First-principles data

Task: estimate the MACE-MPA-0 (machine-learned potential) result for ZrAgAl [P-6m2, hexagonal].
Answer: average volume per atom 18.9 Å^3/atom

Q: What does r2SCAN give for MgZnCuInS4 [I-4, tetragonal]?
A: The average volume per atom is 21.1 Å^3/atom.

Q: What does HISS give for YSc3In2N6 [P3m1, trigonal]?
A: The θ_D^el is 683.1 K.

Task: estimate the LDA result for ZrV2C [P63/mmc, hexagonal].
Answer: density of electronic states g(E) within roughly 0.2 eV on either side of the Fermi level 1.353 states/eV per atom

Task: estimate the PBEsol result for TiAl7 [Fm-3m, cubic].
Answer: Hill-averaged Poisson ratio 0.329, longitudinal sound speed in the polycrystalline material 6.852 km s⁻¹, speed of sound (shear waves, polycrystal) 3.462 km s⁻¹ and θ_D^el 459.2 K

Task: estimate the PBEsol result for Sc2BiS4 [C2/m, monoclinic].
Answer: density of electronic states g(E) within roughly 0.2 eV on either side of the Fermi level 0.266 states/eV per atom

Q: What does PBEsol give for scheelite LuNbO4 [I41/a]?
A: The harmonic mean of the directional hole effective masses is 1.920 m₀.

Task: estimate the r2SCAN result for NbTa2C2 [R-3m, rhombohedral] (on the lattice of NbV2C2).
Answer: c-axis resistivity–mean free path product 9.225 10⁻¹⁶ Ω m²